First-principles data

Calculations on the Na_Zn-V_O associate in wurtzite ZnO (charge -1, Cs symmetry, atom: the defect's Na, with 3 O as neighbours) with HSE06 at r2SCAN's lattice yield a single-atom (Einstein) wavenumber (stiffest axis, with all other atoms held) of 292 cm-1.
With DFT (r2SCAN), we obtain for the Hf_Ge-Si_Ge associate in alpha-quartz GeO2 in P3_121 (charge 0, C1 symmetry, atom: the defect's Si, with 4 O as neighbours) a single-atom (Einstein) wavenumber (stiffest axis, with all other atoms held) of 707 cm-1, a single-atom (Einstein) wavenumber (middle axis, with all other atoms held) of 651 cm-1 and a single-atom (Einstein) wavenumber (softest axis, with all other atoms held) of 645 cm-1.
Calculations on the B_Be-B_Be associate in wurtzite BeO in P6_3mc (charge -1, C1 symmetry, atom: the defect's B with the shorter distance to its nearest O, with 3 O and 1 B as neighbours) with DFT (r2SCAN) yield a single-atom (Einstein) wavenumber (stiffest axis, with all other atoms held) of 976 cm-1, a single-atom (Einstein) wavenumber (middle axis, with all other atoms held) of 783 cm-1 and a single-atom (Einstein) wavenumber (softest axis, with all other atoms held) of 677 cm-1.
Calculations on the Si_Ga-O_i associate in monoclinic Ga2O3 (charge -1, at a 4-fold site of Ga, C1 symmetry, atom: the defect's O, with 1 Si, 2 Ga and 3 O as neighbours) with DFT (r2SCAN) (remark: the structure may be metastable in r2SCAN) yield a single-atom (Einstein) wavenumber (stiffest axis, with all other atoms held) of 730 cm-1, a single-atom (Einstein) wavenumber (middle axis, with all other atoms held) of 583 cm-1 and a single-atom (Einstein) wavenumber (softest axis, with all other atoms held) of 511 cm-1.
Calculations on the Cl_O-Sr_Zr associate in monoclinic ZrO2 (charge +4, at a 3-fold site of O, C1 symmetry, atom: the defect's Cl, with 2 O, 3 Zr and 1 Sr as neighbours) with HSE06 at r2SCAN's lattice yield a single-atom (Einstein) wavenumber (stiffest axis, with all other atoms held) of 510 cm-1.
Calculations on the O_N-Zr_Al associate in w-AlN (charge -2, C1 symmetry, atom: the defect's O, with 3 Al and 1 Zr as neighbours) with RPBE at r2SCAN's lattice yield a single-atom (Einstein) wavenumber (stiffest axis, with all other atoms held) of 656 cm-1.
With DFT (r2SCAN), we obtain for S on Si's site next to interstitial Ni in diamond cubic Si in Fd-3m (charge 0, Cs symmetry, atom: the defect's S, with 1 Ni and 3 Si as neighbours) a single-atom (Einstein) wavenumber (stiffest axis, with all other atoms held) of 355 cm-1, a single-atom (Einstein) wavenumber (middle axis, with all other atoms held) of 227 cm-1, a single-atom (Einstein) wavenumber (softest axis, with all other atoms held) of 204 cm-1 and a single-atom (Einstein) wavenumber (stiffest axis, with all other atoms held, 64-site cell, one k-point) of 350 cm-1.
With DFT-PBEsol, we obtain for the Cl_Se-Ta_W associate in 2H-WSe2 in P6_3/mmc (2H polytype, at the measured lattice, charge 0, Cs symmetry, atom: the defect's Cl, with 2 W and 1 Ta as neighbours) a single-atom (Einstein) wavenumber (stiffest axis, with all other atoms held) of 282 cm-1.